Computed values

1. CaFeF5 in P2_1/c, No. 14: r2SCAN+U (remark: without LO-TO splitting) highest-frequency Γ mode without LO–TO splitting 620 cm-1
2. BaCo2(PO4)2 in R-3, at 300 K: r2SCAN+U median phonon mean free path for heat conduction 16 nm, median group velocity of heat-carrying phonons 2.7 km/s, median lifetime of heat-carrying phonons 6.9 ps